Simulation summary

[r²SCAN] Mo in Im-3m, pair of substitutional copper (replacing molybdenum) and interstitial nitrogen atoms, 108-site supercell, 1.92 Å apart, sharing 4 host neighbours, N beside 5 Mo: shortest nitrogen-molybdenum distance = 1.98 Å